Simulation summary

* Y2CoRhC (space group P4/mmm): r²SCAN bulk modulus 122 GPa
* perovskite CuSeO₃ (space group Pnma): r²SCAN bulk modulus 56 GPa
* orthorhombic PbZn₂B₂O₆ (space group Pccn): r²SCAN bulk modulus 51 GPa
* orthorhombic Ag₂Pd₂Sr₇ (space group Imm2): r²SCAN bulk modulus 26 GPa
* tetragonal Sc₂Ba₂Ge₂O (space group I4/mmm): r²SCAN+rVV10 bulk modulus 45 GPa
* C15H13Br2MnN3 (space group P-1): r²SCAN+rVV10 bulk modulus 13 GPa
* monoclinic OsCa₂Na₃O₆ (space group C2/m): r²SCAN bulk modulus 84 GPa
* orthorhombic In₄Pt₄Y₃ (space group Immm): r²SCAN bulk modulus 112 GPa